First-principles data

## CuAl2 [I4/mcm], free-standing 1.48 nm diameter [100] nanowire, 72 atoms per repeat, as Al48Cu24, 300 K, current along the wire
RPBE on rescaled r²SCAN geometries results
remark: not checked against measurements; partly reconstructed from the ideal cut
ballistic Landauer conductance at μ − EF = -0.1 eV: 11.2 G₀

## tetragonal (P42/nmc) ZrO2 with Lu on 6.25% of the cation sites and compensating vacancies on 1.56% of the O sites, clamped to the polar phase's (111) plane at 0% biaxial strain, in its own lowest orientation, one quasi-random Zr30Lu2O63 cell
r²SCAN+rVV10 results
remark: this method missed its lab check
total energy difference with respect to the Pca2_1 ferroelectric film: 4.0 meV per formula unit

## hydroxylated (0001) surface of α-Al2O3 at a bridging OH coverage of 15.3 nm⁻², band of the bend of OH bonded to two Al (mixed with the symmetric N-C stretch of CH3 bonded to N; rock of CH3 bonded to N; the higher in wavenumber of 2 such; one mode per cell) at the reacting site before the step O-H* + O-SiMe2(NMe2)* → (O)2SiMe2* + HNMe2 (earlier: SiMe2(NMe2)2 binds at O-H and loses NMe2 as HNMe2), 1.4 nm² supercell
GGA-PBEsol results
remark: not checked against measurements; rough, from few k-points
IIR per cell (in-plane, x + y): 85 km/mol

## gas-phase ion-pair formation e⁻ + Ru(NMe2) → Ru⁻ + NMe2⁺ (rearranged) + e⁻
CCSD(T)//ωB97X-D3(BJ) results
remark: not checked against measurements; an atom's spin-orbit lowering may be too small
thermochemical threshold at 0 K: 7.00 eV

## α-cristobalite SiO2(101) with 4.9 single Si-OH groups per nm², reaction O-AlEt2* + OH → O-AlEt(OH)* + Et (ligand's substitution by a radical; following O-H* + AlEt3 → O-AlEt2* + C2H6; the grafted Al is bonded to one O and one OH of the surface), surface cell area 1.63 nm²
r²SCAN+rVV10 results
remark: the surface has already gained unpaired spins
difference in zero-point energy between the transition state and the adsorbed state: -0.03 eV
change in zero-point energy on adsorption, before reaction: 0.08 eV

## Mo(CO)6 adsorbed on the clean Al(111) surface, associative (non-dissociative) adsorption at 0.91 nm⁻²
r²SCAN+rVV10 results
remark: at best metastable, as a reacted form is lower in r2SCAN+rVV10
work function change upon adsorption: -0.11 eV

## BH3* → BH2* + H* on Ru(0001) precovered with 6.9 Cl/nm², 1.02 nm² surface supercell
RPBE//rev-vdW-DF2 results
remark: not checked against measurements
energy of reaction with all species adsorbed separately: -0.25 eV

## Si(100)-(2×1) with coadsorbed NH2 and H (one pair per dimer, all NH2 along one edge of the dimer row), band of the antisymmetric N-H stretch of NH2 bonded to Hf and Si (one mode per cell) at the reacting site after the step N-H* + Hf(NEtMe)4 → N-Hf(NEtMe)3* + HNEtMe, 1.2 nm² supercell
rev-vdW-DF2 results
remark: the product may have lower forms
⟨d⟩ of the stretching bonds: 1.031 Å

## amorphous oxide with a metal composition of In:Ga:Zn = 1:2:1, O atom (bonded to 3 Ga; 3.28 Å from the defect) at interstitial H (charge -1; as a hydroxyl; nearest metals Ga at 2.4 Å, Ga at 2.4 Å, In at 2.8 Å, Ga at 2.9 Å and Ga at 3.0 Å)
HSE06 on r²SCAN geometries results
remark: such values missed their lab check; a learned potential made the glass; it may ionize in a larger cell; metals trap two of the electrons, and in HSE06 such forms are almost never as stable as charge +1; includes a lasting rearrangement of the glass
C_Q(¹⁷O): 5.67 MHz

## lanthanum and phosphorus co-doped tetragonal-phase HfO2 (P42/nmc), at 3.12% and 3.12% of cation sites, respectively, stress-free, Hf30LaPO64 SQS supercell, one configuration
HSE results
remark: not checked against measurements; the tetragonal cell is distorted, and is tetragonal only on average
shortest pseudocubic lattice parameter: 5.085 Å
intermediate-length cell edge in the pseudocubic setting: 5.089 Å
max(apc, bpc, cpc): 5.212 Å

## gas-phase abstraction reaction of F atoms with Al(C2H5)3 to give Al(C2H4)(C2H5)2 and HF
CCSD(T)//ωB97X-D3(BJ) results
ΔrH(298 K): -204.0 kJ mol⁻¹

## β-Si3N4(0001) with 6.0 NH2 and 6.0 NH per nm², band of the N-H stretch of hydrogen-bonded NH bonded to Mo and Si (one mode per cell) at the reacting site after the step N-H* + Mo(NtBu)2(NMe2)2 → N-Mo(NtBu)2(NMe2)* + HNMe2, 1.5 nm² cell
rev-vdW-DF2 results
remark: not checked against measurements; the product may have lower forms
IR band intensity per simulation cell (electric field along the surface normal): 74 km/mol